Simulation summary

crystal & symmetry & system & functional & remark & result & measured \\
\hline
KIO4 & I41/a & - & HSE06 & - & ΔE_f -0.6 eV per atom & formation enthalpy = -0.807 eV/atom (298 K) \\
Ru2CaGe2 & I4/mmm, no. 139 & - & linear response in r2SCAN & - & total EPC strength 0.20 & - \\
V3Pb2O9 & Cc, no. 9 & gap: own, wavelength: 589, thickness: 100 & r2SCAN+U with independent particles and r2SCAN+U's gap, where absorption reaches 1 per μm & 0.78 eV above the gap & E(α = 1 μm⁻¹) 2.30 eV & - \\
MgHfPd & P4/nmm & compare: mixture & LDA & - & LDA equilibrium volume 17.47 Å3/atom; formation energy in the local density approximation -0.551 eV per atom & - \\